1. chalcopyrite CuBSe2 (space group I-42d), +0.5% biaxial strain in the (100) plane: PET-OMat-S (machine-learned potential) energy relative to the unstrained cell 0.350 meV/atom, mean in-plane stress, positive in tension 0.655 GPa
2. monoclinic AgCu₂Al (space group Pm), ε_[010] = +1.2%, uniaxial: PBEsol (remark: doubtful) energy relative to the unstrained cell 0.485 meV/atom
3. orthorhombic ScGe₂ (space group Cmcm), under biaxial strain of -2.4% in the (001) plane: PET-OMAD-S (machine-learned potential) energy relative to the unstrained cell 9.505 meV/atom, mean in-plane stress, positive in tension -3.780 GPa
4. AlAs, under biaxial strain of -2% in the (001) plane: PET-OMat-S (machine-learned potential) energy relative to the unstrained cell 6.652 meV/atom, mean in-plane stress, positive in tension -2.286 GPa
5. orthorhombic Hg₂Cd₃Se₄Te (space group Imm2), under biaxial strain of -2% in the (100) plane: r2SCAN energy relative to the unstrained cell 5.787 meV/atom, mean in-plane stress, positive in tension -1.436 GPa
6. tetragonal Sr₂AgAuBi₂ (space group P-4m2), ε_[100] = -2%, uniaxial: PET-OMat-S (machine-learned potential) energy relative to the unstrained cell 1.839 meV/atom, uniaxial stress, positive in tension -0.979 GPa
7. Sn7Ge7Si2 (space group P3m1), -1% biaxial strain in the (10-10) plane: PBEsol energy relative to the unstrained cell 2.279 meV/atom, mean in-plane stress, positive in tension -1.240 GPa
8. tetragonal AlGaTe₂ (space group P4/nmm), under biaxial strain of -0.5% in the (001) plane: HSE06 energy relative to the unstrained cell 0.335 meV/atom, mean in-plane stress, positive in tension -0.608 GPa
9. hexagonal TiZnAl (space group P6₃/mmc), +2% uniaxial deformation along [1-100], cell otherwise fixed: LDA energy relative to the unstrained cell 4.032 meV/atom, uniaxial stress, positive in tension 4.620 GPa
10. trigonal MgTiF₆ (space group P-31c), ε_[0001] = +3%, uniaxial: PBEsol energy relative to the unstrained cell 3.240 meV/atom, uniaxial stress, positive in tension 2.833 GPa
11. hexagonal CoAl₆Ge₂ (space group P-6), -4.5% uniaxial deformation along [11-20], cell otherwise fixed: MACE-MPA-0 (machine-learned potential) energy relative to the unstrained cell 9.989 meV/atom, uniaxial stress, positive in tension -4.717 GPa
12. tetragonal TmMn₂Ge₂ (space group I4/mmm), under biaxial strain of +3% in the (110) plane, other dimensions fixed: SevenNet-0 (machine-learned potential) energy relative to the unstrained cell 22.80 meV/atom, mean in-plane stress, positive in tension 6.784 GPa
13. V3Co (space group Pm-3n), +3% uniaxial strain along [110]: HSE06 energy relative to the unstrained cell 9.684 meV/atom, uniaxial stress, positive in tension 8.599 GPa
14. Sc2GaAlN4 (space group I-4), -3% uniaxial strain along [110]: MACE-MPA-0 (machine-learned potential) energy relative to the unstrained cell 5.002 meV/atom, uniaxial stress, positive in tension -4.342 GPa
15. 4H-Ge, ε_[0001] = +1%, uniaxial: LDA energy relative to the unstrained cell 1.040 meV/atom, uniaxial stress, positive in tension 1.453 GPa
16. SrNi2P2 (space group I4/mmm), +2.4% biaxial strain in the (110) plane: SevenNet-l3i5 (machine-learned potential) energy relative to the unstrained cell 4.242 meV/atom, mean in-plane stress, positive in tension 1.636 GPa
17. orthorhombic NiSi (space group Pmmn), +2.4% shear deformation between [100] and [001]: PET-OMat-S (machine-learned potential) energy relative to the unstrained cell 2.732 meV/atom, shear stress 3.116 GPa
18. ZnTe, +1.2% shear deformation between [110] and [001]: MACE-MPA-0+D3(BJ) (machine-learned potential) energy relative to the unstrained cell 0.375 meV/atom, shear stress 0.351 GPa
19. rhombohedral Cd₇HgS₇Se (space group R3m), ε_[0001] = -1%, uniaxial: PET-OMAD-S (machine-learned potential) energy relative to the unstrained cell 0.493 meV/atom, uniaxial stress, positive in tension -0.623 GPa
20. stannite Cu2ZnSiTe4 (space group I-42m), -1.5% biaxial strain in the (110) plane: PET-OMat-S (machine-learned potential) energy relative to the unstrained cell 3.611 meV/atom, mean in-plane stress, positive in tension -1.446 GPa
21. cubic AsTe (space group Fm-3m), +3.6% shear deformation between [001] and [110]: PET-OMat-S (machine-learned potential) energy relative to the unstrained cell 1.013 meV/atom, shear stress 0.318 GPa
22. Zr5NiZn4 (space group P4/mmm), +0.8% biaxial strain in the (001) plane: PBEsol energy relative to the unstrained cell 0.598 meV/atom, mean in-plane stress, positive in tension 0.707 GPa
23. monoclinic AlTeS (space group P2₁/c), +4.5% shear deformation between [010] and [001]: PET-OMat-S (machine-learned potential) energy relative to the unstrained cell 10.14 meV/atom, shear stress 2.993 GPa
24. Y3PdZn2 (space group P4/mmm), +2.4% uniaxial strain along [001], other dimensions held: PET-OMat-S (machine-learned potential) energy relative to the unstrained cell 3.884 meV/atom, uniaxial stress, positive in tension 2.228 GPa
25. Rb2CsNbO4 (space group I-42m), +1.5% shear strain between [001] and [100]: PBEsol energy relative to the unstrained cell 0.215 meV/atom, shear stress 0.185 GPa
26. trigonal ZnHgSSe (space group P3m1), under biaxial strain of -1.5% in the (10-10) plane: Stillinger-Weber (force field) energy relative to the unstrained cell 3.894 meV/atom, mean in-plane stress, positive in tension -1.748 GPa
27. SbSe2 (space group C2/m), +2% biaxial strain in the (001) plane: PET-OMAD-S+D3(BJ) (machine-learned potential) energy relative to the unstrained cell 5.660 meV/atom, mean in-plane stress, positive in tension 1.851 GPa
28. tetragonal MgRhCo₂C (space group P4/mmm), under biaxial strain of +0.75% in the (001) plane: r2SCAN (remark: doubtful) energy relative to the unstrained cell 1.354 meV/atom, mean in-plane stress, positive in tension 2.738 GPa
29. orthorhombic Fe₃CoPtNi₇ (space group Pmmm), under biaxial strain of +0.5% in the (001) plane: EAM (force field) energy relative to the unstrained cell 0.227 meV/atom, mean in-plane stress, positive in tension 0.644 GPa
30. trigonal SrCaCu₂As₂ (space group P-3m1), ε_[0001] = +0.75%, uniaxial: PET-OMAD-S (machine-learned potential) energy relative to the unstrained cell 0.259 meV/atom, uniaxial stress, positive in tension 0.515 GPa
31. CoNi3Si4 (space group Pmc21), -1.5% biaxial strain in the (001) plane: r2SCAN (remark: doubtful) energy relative to the unstrained cell 4.349 meV/atom
32. orthorhombic LuCu₂Si (space group Cmcm), under biaxial strain of +2% in the (100) plane: PET-OMat-S (machine-learned potential) energy relative to the unstrained cell 5.783 meV/atom, mean in-plane stress, positive in tension 2.914 GPa